Simulation summary

* Ti2CO (space group R-3m), at the lattice parameters of Ti2CN: PBEsol in-plane ρλ product 6.646 10⁻¹⁶ Ω m², product of resistivity and electron mean free path along the c direction 17.51 10⁻¹⁶ Ω m²
* NaTiS2 (space group R-3m): PBEsol in-plane ρλ product 11.21 10⁻¹⁶ Ω m², product of resistivity and electron mean free path along the c direction 163.8 10⁻¹⁶ Ω m²
* epsilon-ZrH2 (space group I4/mmm): r2SCAN in-plane ρλ product 19.85 10⁻¹⁶ Ω m², product of resistivity and electron mean free path along the c direction 18.49 10⁻¹⁶ Ω m²
* HfNbC2 (space group R-3m), at the lattice parameters of HfZrC2: r2SCAN in-plane ρλ product 11.38 10⁻¹⁶ Ω m², product of resistivity and electron mean free path along the c direction 10.38 10⁻¹⁶ Ω m²
* beta-Sn (space group I41/amd): PW91 in-plane ρλ product 7.935 10⁻¹⁶ Ω m², product of resistivity and electron mean free path along the c direction 9.736 10⁻¹⁶ Ω m²
* CaCuO2 (space group P4/mmm): PBE in-plane ρλ product 12.71 10⁻¹⁶ Ω m², product of resistivity and electron mean free path along the c direction 914.3 10⁻¹⁶ Ω m²
* YB2 (space group P6/mmm), on the lattice of ScB2: PBEsol in-plane ρλ product 7.716 10⁻¹⁶ Ω m², product of resistivity and electron mean free path along the c direction 9.783 10⁻¹⁶ Ω m²
* rock-salt LaS, +1% (001) biaxial strain: r2SCAN in-plane ρλ product 11.68 10⁻¹⁶ Ω m², product of resistivity and electron mean free path along the c direction 11.04 10⁻¹⁶ Ω m², E_strain 3.479 meV/atom, mean in-plane stress (negative in compression) 2.092 GPa
* AlB2-type MgB2, [0001] axis strained by +1.6%, remaining dimensions unchanged: PBEsol in-plane ρλ product 8.257 10⁻¹⁶ Ω m², product of resistivity and electron mean free path along the c direction 11.28 10⁻¹⁶ Ω m², E_strain 2.095 meV/atom, uniaxial stress (tension positive) 4.031 GPa
* γ-TiAl (space group P4/mmm), +3% biaxial strain in the (001) plane: PBE in-plane ρλ product 8.345 10⁻¹⁶ Ω m², product of resistivity and electron mean free path along the c direction 11.04 10⁻¹⁶ Ω m², E_strain 14.14 meV/atom, mean in-plane stress (negative in compression) 4.151 GPa
* AgCu2Sb (space group P-6m2), on the lattice of InCu2Sb: PBEsol in-plane ρλ product 8.583 10⁻¹⁶ Ω m², product of resistivity and electron mean free path along the c direction 7.713 10⁻¹⁶ Ω m²
* Li (space group Im-3m), -0.75% (111) biaxial strain: r2SCAN in-plane ρλ product 9.574 10⁻¹⁶ Ω m², product of resistivity and electron mean free path along the c direction 9.658 10⁻¹⁶ Ω m², E_strain 0.154 meV/atom, mean in-plane stress (negative in compression) -0.200 GPa
* Ba2N (space group R-3m): PBEsol in-plane ρλ product 22.18 10⁻¹⁶ Ω m², product of resistivity and electron mean free path along the c direction 82.74 10⁻¹⁶ Ω m²
* alpha-YC2, under 12 GPa pressure: r2SCAN in-plane ρλ product 11.50 10⁻¹⁶ Ω m², product of resistivity and electron mean free path along the c direction 7.763 10⁻¹⁶ Ω m²
* Hf2Au (space group I4/mmm): r2SCAN in-plane ρλ product 19.56 10⁻¹⁶ Ω m², product of resistivity and electron mean free path along the c direction 30.46 10⁻¹⁶ Ω m²
* TiN, under uniaxial strain of +2.4% in the [111] direction: RPBE in-plane ρλ product 5.832 10⁻¹⁶ Ω m², product of resistivity and electron mean free path along the c direction 6.337 10⁻¹⁶ Ω m²
* Na (space group P63/mmc): RPBE in-plane ρλ product 14.64 10⁻¹⁶ Ω m², product of resistivity and electron mean free path along the c direction 14.69 10⁻¹⁶ Ω m²
* B2 YZn, under uniaxial strain of +3% in the [001] direction: PBEsol in-plane ρλ product 12.92 10⁻¹⁶ Ω m², product of resistivity and electron mean free path along the c direction 8.807 10⁻¹⁶ Ω m², E_strain 2.685 meV/atom, uniaxial stress (tension positive) 1.424 GPa
* TiRhCoAl (space group P4mm): r2SCAN in-plane ρλ product 10.81 10⁻¹⁶ Ω m², product of resistivity and electron mean free path along the c direction 43.58 10⁻¹⁶ Ω m²
* delta′-NbN: r2SCAN in-plane ρλ product 28.54 10⁻¹⁶ Ω m², product of resistivity and electron mean free path along the c direction 20.09 10⁻¹⁶ Ω m²
* hexagonal close-packed Y: PBEsol in-plane ρλ product 14.26 10⁻¹⁶ Ω m², product of resistivity and electron mean free path along the c direction 6.297 10⁻¹⁶ Ω m²
* bcc Rb, +1.6% (111) biaxial strain: PBEsol in-plane ρλ product 25.19 10⁻¹⁶ Ω m², product of resistivity and electron mean free path along the c direction 25.34 10⁻¹⁶ Ω m², E_strain 0.739 meV/atom, mean in-plane stress (negative in compression) 0.089 GPa
* HfMoN (space group P3m1), on the lattice of HfMoC: PBEsol in-plane ρλ product 14.12 10⁻¹⁶ Ω m², product of resistivity and electron mean free path along the c direction 13.63 10⁻¹⁶ Ω m²
* Ta (space group Im-3m), +1% biaxial strain in the (001) plane: r2SCAN in-plane ρλ product 4.471 10⁻¹⁶ Ω m², product of resistivity and electron mean free path along the c direction 4.215 10⁻¹⁶ Ω m², E_strain 2.330 meV/atom, mean in-plane stress (negative in compression) 2.368 GPa